First-principles data

compound; space group; method; remark; result
Mg4NiO5; I4/mmm; r2SCAN+U; -; "largest atomic moment 1.68 μB; magnetisation 0.00 T; lead of parallel spins over the best other order -87 meV per magnetic atom"
TiWIr2Pt2Zn2; P-4m2; DFT (r2SCAN); the magnetic order is undecided; "largest atomic moment 0.09 μB; magnetisation 0.01 T; size of the spin polarisation at Fermi level 27 %; lead of parallel spins over the best other order 1 meV per magnetic atom"
HfTa4MoAs6; P-6m2; DFT (r2SCAN); the magnetic order is undecided; "largest atomic moment 0.06 μB; magnetisation 0.01 T; size of the spin polarisation at Fermi level 14 %"
TiTa3V2C; Fd-3m; DFT (r2SCAN); -; "largest atomic moment 0.76 μB; magnetisation 0.00 T; size of the spin polarisation at Fermi level 0.00 %; lead of parallel spins over the best other order -5 meV per magnetic atom"
Sr2ZnTaO6; I4/m; r2SCAN+rVV10; -; "largest atomic moment 0.15 μB; magnetisation 0.09 T; size of the spin polarisation at Fermi level 85 %; lead of parallel spins over the best other order 18.5 meV per magnetic atom"
FeAlTiO5; Cmc21; r2SCAN+U; -; "largest atomic moment 3.88 μB; magnetisation 0.00 T; lead of parallel spins over the best other order -95 meV per magnetic atom"
Y4MnGa12; Im-3m; DFT (r2SCAN); -; "largest atomic moment 2.95 μB; magnetisation 0.09 T; size of the spin polarisation at Fermi level 12 %; lead of parallel spins over the best other order 20 meV per magnetic atom"
Ti2VO6; P42/mnm; r2SCAN+U; -; "largest atomic moment 0.81 μB; magnetisation 0.00 T; lead of parallel spins over the best other order -2 meV per magnetic atom"
Ca2FeOsO6; R32; r2SCAN+U; -; "largest atomic moment 3.88 μB; magnetisation 0.00 T"
CuNi8F24; Pmmm; DFT (r2SCAN); -; "largest atomic moment 1.14 μB; magnetisation 0.28 T; size of the spin polarisation at Fermi level 100 %; lead of parallel spins over the best other order -5 meV per magnetic atom"
Co4PtGa5; R-3m; DFT (r2SCAN); -; "largest atomic moment 2.20 μB; magnetisation 0.14 T; size of the spin polarisation at Fermi level 20 %; lead of parallel spins over the best other order -9 meV per magnetic atom"
Fe2W3O8; Cc; r2SCAN+U; -; "largest atomic moment 3.43 μB; magnetisation 0.00 T; lead of parallel spins over the best other order -9 meV per magnetic atom"